First-principles data

a single Ag adatom on Au(111) under 1.5% of biaxial tension by transition-state theory on RPBE with r2SCAN+rVV10's prefactor (remark: not checked against measurements; only a scale, as the barrier is under 3 kT) → jump rate per path along the easiest diffusion direction at 100 °C 1.5e+11 s⁻¹, jump rate per path along the easiest diffusion direction at 250 °C 2.9e+11 s⁻¹, jump rate per path along the easiest diffusion direction at 400 °C 4.4e+11 s⁻¹
polar orthorhombic HfO₂ (space group Pca2₁), interstitial Co diffusion, path: the lowest for long-range travel along one line, charge 0 by DFT (r2SCAN) (remark: not checked against measurements) → diffusion energy barrier 1.58 eV, migration volume (positive if pressure raises the barrier) 4.9 Å³